Calculated properties

Compound, System, Method, Remark, Result
polar orthorhombic (Pca21) ZrO2 with Al on 6.25% of the cation sites and compensating vacancies on 1.56% of the O sites, "(111) film at +2% biaxial strain, one quasi-random Zr30Al2O63 cell, uniform polarization reversal with oxygen crossing the cation planes, through Pbcm", HSE06 on r²SCAN+rVV10 geometries, the polar phase is strongly distorted, calculated band gap (at the transition state) 4.99 eV
polar o-phase of Hf0.75Zr0.25O2 (Pca2₁), "stress-free, one quasi-random Hf24Zr8O64 cell", HSE06 on r²SCAN+rVV10 geometries, -, calculated band gap 5.82 eV
"Ce-doped antipolar orthorhombic ZrO2 (Pbca, 6.25% cation substitution, dopants filling neighboring cation planes one after another, planes normal to the polar-phase b axis)", "stress-free, Zr30Ce2O64 cell", HSE06 on r²SCAN+rVV10 geometries, not checked against measurements, calculated band gap (counting any defect levels) 4.11 eV
"Al0.75Sc0.25N (wurtzite), Si content 6.25% of cation sites, compensating cation vacancies 2.08% of cation sites", "stress-free, one quasi-random Al32Sc12Si3N48 cell, uniform polarization reversal through the layered hexagonal structure", HSE06 on r²SCAN+rVV10 geometries, -, calculated band gap (at the transition state) 3.23 eV